Calculated properties

Calculations on a neutral Si vacancy (site 4 of 5) in Zr2Ti6Si7Ge [Cm] (32-atom cell) with PBEsol yield a mean density of states in a window of roughly ±0.4 eV centred on E$_F$ of 0.519 states/eV per atom.